Crystal & System & Method & Remark & O 1s binding energy shift in the initial-state approximation, relative to the O mean in the pristine film [eV] & O 1s binding energy shift in the initial-state approximation, relative to the same atom without the defect [eV] \\
\hline
amorphous phase of InGaZnO4 (270 K/ps quench) & O atom (bonded to 3 In and 1 Zn; 3.36 Å from the defect) at an O vacancy holding two H (charge +2; as one H on metal and a hydroxyl; the missing O was bonded to 2 In and 2 Ga; nearest metals Ga at 1.8 Å, In at 2.0 Å, Ga at 2.4 Å, In at 2.6 Å and In at 3.7 Å) & r2SCAN & not checked against measurements; a learned potential made the glass; without the cell's charged background, about 0.2 eV higher per unit of positive charge; with the core hole its sign may differ & 0.42 & 0.12 \\